crystal	space group	case	theory	remark	result
SiC	P3m1	-1.5% biaxial strain in the (11-20) plane	r²SCAN	-	strain energy E_s 8.620 meV atom⁻¹; average in-plane stress (tensile positive) -9.090 GPa
monoclinic Al6WNbNi4	C2/m, #12	-	HSE	-	calculated bandgap 0.00 eV
rhombohedral SbInO3	R3c, #161	-	r²SCAN	doubtful	lowest ω_opt(Γ) (< 0 if imaginary) 31.46 cm-1; average high-frequency dielectric constant 4.095; orientationally averaged refractive index in the long-wavelength limit 2.024; refractive index difference n_e − n_o -0.066
tetragonal Ag2Hf	P4/nmm, #129	under 2.5 GPa	PET-OMat-S (machine-learned potential)	without LO-TO splitting	highest-frequency Γ mode without LO–TO splitting 160 cm-1
monoclinic BiLaNa2S4	P2/m, #10	under uniaxial strain of +1.5% in the [100] direction	DD-r2SCANH	-	calculated direct gap E_g,dir 3.306 eV
hexagonal Al3Cu2Y	P6/mmm, #191	-	AM05	without LO-TO splitting	highest-frequency Γ mode without LO–TO splitting 496 cm-1
orthorhombic Rb4I3BrF4	Amm2, #38	under uniaxial strain of +0.5% in the [001] direction	r²SCAN	-	static dielectric constant ε_0 8.6
trigonal Al4N2PAs	P3m1, #156	-	PET-OMat-S (machine-learned potential)	-	volume 15.6 Å³/atom